Simulation summary

According to r2SCAN+rVV10, BiScB2S6 in R-3 has a formation energy of -0.84 eV per atom.
At the r²SCAN level, Ba4Ti3GeO12 in R3m shows a max. k_t² of 37.5 %, a maximum longitudinal piezoelectric coefficient d_33 of 120.1 pC/N, a maximum longitudinal piezoelectric constant e_33 of 8.56 C/m², a maximum effective transverse piezoelectric coefficient e31,f of 11.58 C/m², a largest g_33 over all crystal orientations of 65.8 mV m/N and a largest ratio of the squared effective piezoelectric coefficient e31,f to the absolute permittivity of 81.3 GPa.
At the r2SCAN+rVV10 level, Pb(N3)Br in Pnma (remark: without LO-TO splitting) shows an ω_max(Γ) of 2191 cm⁻¹.
According to r²SCAN, NiBeAs in F-43m has a net magnetization of 0.00 μ_B/atom.
According to r2SCAN+rVV10, for the best-conducting or the mean polarisation, Pt4CuBi4 in P-6m2 has a ħω_p of the lowest plasmon (most conductive polarisation or polarisation average) of 13.36 eV.
According to r²SCAN, SrAuAs in P63/mmc has a formation energy of -1.06 eV per atom.
Experiment gives KCu3S2 (CsAg3S2 type, C2/m) a density of 4.46 g/cm³ (X-ray density, X-ray diffraction). According to r2SCAN+rVV10, KCu3S2 in P-3m1 has a mass density of 3.64 g/cm^3, an energy relative to the most stable decomposition products of 25 meV atom⁻¹ and an atomization energy per atom of 3.81 eV per atom.
At the r2SCAN+rVV10 level, TlLu(SO4)2 in C2/m shows a min. optical phonon freq. (Γ point) of 25 cm⁻¹ and a highest Γ-point phonon frequency including LO–TO splitting of 1272 cm⁻¹.
At the r²SCAN level, LiGeAsTe in Pca21 shows a mass density of 4.43 g/cm^3 and an atomization energy per atom of 3.08 eV per atom.
According to the learned potential PET-MAD, at its own relaxed structure and not DFT's, Cd2InBS4 in I-42m has a volume after relaxation with a machine learning potential of 21.33 Å³ per atom, a formation energy from a machine learning potential at its own optimized geometries of -0.546 eV per atom and a MLIP energy above competing phases (MLIP-relaxed structures) of 165 meV atom⁻¹.
According to r²SCAN, Ca3Y(BO3)3 in Cm has an average volume per atom of 12.2 Å³ per atom.
According to r2SCAN+D4 with independent particles and HSE06's gap, Si4OCl4 in P2/m has a difference in optical absorption threshold between polarizations of 2.52 eV.
According to r2SCAN+rVV10, ordered Ba0.5Ca0.5O in R-3m has a mass density of 5.09 g/cm^3, an energy relative to the most stable decomposition products of 97 meV atom⁻¹ and an atomization energy per atom of 5.49 eV per atom.
Experiment gives ZnS (phase not stated) a band gap of 3.68 eV (bulk, approximate value). According to HSE06, ZnS in P3m1 has a theoretical bandgap energy of 3.40 eV.
At the r²SCAN level, Sr2GaO3Cl in P4/nmm shows a theoretical bandgap energy of 3.09 eV.
At the r2SCAN+rVV10 level, CsLa2GeCl2 in P-3m1 shows a largest plasma energy ħω_p along any direction of 3.28 eV and a plasma frequency anisotropy ω_p,mid/ω_p,min of 3.6.